Simulation summary

With r²SCAN, we obtain for the (010) surface of MgZn3SSe3 (space group Cm) (8.0 Å film) a surface energy σ of 0.43 J m-2.